Calculations on iron substituting for iridium in Ti₃IrO (I4/mcm, No. 140) (1 in every 8 substituted) with SOGGA yield a density of states within about 0.4 eV of the Fermi energy of 0.765 states/eV per atom.